DFT results

formula & space group & case & method & remark & result \\
\hline
wurtzite GaN & P63mc & As on N's site next to interstitial F, charge 0, spin 1/2, about Cs symmetry & r2SCAN on HSE06 geometries & this charge is never the stable one & total arsenic spin population 0.36 electrons; total fluorine spin population 0.12 electrons; total gallium spin population 0.19 electrons; total nitrogen spin population 0.33 electrons \\
RuH₂(PF₃)₄(a) → RuH₂(PF₃)₃(a) + PF₃(a) on Al-terminated RuAl(100) with 4.3 adsorbed C₂H₅ per nm² & - & lateral cell area: 1.61 nm² & rev-vdW-DF2 & the barrier may be too high, as the path starts above the reactants' lowest state & Ru-P bond length in the transition state (breaking bond) 2.71 Å; imaginary frequency of the transition state (magnitude, rigid slab) 104 cm-1; Bader charge on the adsorbate in the transition state (net) -1.04 e; zero-point energy correction to the forward activation energy -0.13 eV \\
gaseous Y(NH2)(NMe2)2 & - & name: amidobis(dimethylamido)yttrium & ωB97M-V//ωB97X-D3(BJ) & - & Y 5s character of the excess-electron orbital in the relaxed anion 42 %; Y 4d character of the excess-electron orbital in the relaxed anion 18 %; added-electron orbital character not attributable to occupied free-atom shells (geometry-optimized anion) 35 %; root-mean-square radius of the excess electron's orbital at the optimized anion geometry 2.9 Å \\
gas-phase dissociation Cu(acac)(NH3)⁻ (in loosely held pieces) → Cu(NH3)⁻ (as loosely held pieces) + acac & - & acac: acetylacetonato & ωB97M-V//ωB97X-D3(BJ) & not checked against measurements; the ion is at best metastable; a dipole-bound anion wouldn't show in this basis & dissociation energy at 0 K 2.65 eV \\